{"formula": "Al5N2P2As", "sg": "Imm2", "case": "cell parameters taken from Ga5N2P2As", "xc": "MACE-MPA-0 (machine-learned potential)", "remark": "without LO-TO splitting", "top optical phonon [cm-1]": 513}
{"formula": "MgBi4O8", "sg": "P-1", "xc": "HSE06", "calculated smallest direct gap [eV]": 2.132}